Calculations on rhombohedral ordered Sn0.2Si0.8C (No. 160) with MACE-MPA-0+D3(BJ) (machine-learned potential) yield a B0 of 205 GPa.
With DFT (PBEsol), we obtain for TlInBi2 (Pmma) a B0 of 46 GPa.
Calculations on orthorhombic ordered In0.75Ga0.25Sb (No. 38) with MACE-MPA-0 (machine-learned potential) yield a B0 of 43 GPa.
With MACE-MPA-0 (machine-learned potential), we obtain for Ca3CO (Pm-3m) a B0 of 45 GPa.
Calculations on cubic ordered CoAl0.25Ga0.75 (No. 229) with PET-OMat-S (machine-learned potential) yield a B0 of 173 GPa.
With MACE-MPA-0 (machine-learned potential), we obtain for monoclinic As2 Nb3 P4 Ta3 (No. 8) a B0 of 207 GPa.
With PET-OMat-S (machine-learned potential), we obtain for cubic Fe1 Ta3 (No. 225) a B0 of 197 GPa.
With PET-OMat-S (machine-learned potential), we obtain for monoclinic Hf1 O4 V1 (No. 14) a B0 of 211 GPa.
Calculations on cubic Au1 Pt7 (No. 225) with DFT-LDA yield a B0 of 292 GPa.
Calculations on tetragonal As2 Ba1 Co1 Fe1 (No. 119) with MACE-MPA-0 (machine-learned potential) yield a B0 of 88 GPa.
With PET-OMAD-S (machine-learned potential), we obtain for orthorhombic As2 Ga1 In2 N1 (No. 44) a B0 of 73 GPa.
Calculations on tetragonal I6 Li1 Na1 O16 (No. 81) with SevenNet-0 (machine-learned potential) yield a B0 of 20 GPa.
With PET-OMat-S (machine-learned potential), we obtain for orthorhombic Al4 Cu2 Ni1 Ru1 (No. 65) a B0 of 150 GPa.
Calculations on tetragonal lithium thiogallate (No. 122) with DFT (PBE) yield a B0 of 45 GPa.
Calculations on monoclinic Cd1 Hg1 S3 Zn1 (No. 8) with DFT (PBE) yield a B0 of 57 GPa.
As measured, Al4 O8 Si1 (mullite, Pbam) has a bulk modulus of 167.5 GPa (single crystal, 298 K, derived from single-crystal elastic constants, resonant ultrasound spectroscopy). Calculations on monoclinic Al4 O8 Si1 (No. 12) with MACE-MPA-0 (machine-learned potential) yield a B0 of 187 GPa.
Calculations on orthorhombic Co2 Pd1 Pt1 (No. 47) with DFT (PBE) yield a B0 of 196 GPa.
With SevenNet-0 (machine-learned potential), we obtain for NiBi2 (C2/m) a B0 of 50 GPa.
Calculations on tetragonal lithium metathioborate (No. 122) with PET-OMAD-S (machine-learned potential) yield a B0 of 70 GPa.
Calculations on orthorhombic ordered GeS0.5Se0.5 (No. 31) with rev-vdW-DF2 yield a B0 of 29 GPa.
With PET-MAD-S 1.6 (machine-learned potential), we obtain for cubic F6 K1 Na1 Ni1 (No. 216) a B0 of 29 GPa.
With MACE-MPA-0 (machine-learned potential), we obtain for trigonal C1 Nb1 Ta1 (No. 156) a B0 of 259 GPa.
With PET-MAD-S 1.6 (machine-learned potential), we obtain for monoclinic As1 Ga5 P2 Sb2 (No. 6) a B0 of 61 GPa.
Calculations on Na6AuCuO4 (Cmmm) with MACE-MPA-0 (machine-learned potential) yield a B0 of 38 GPa.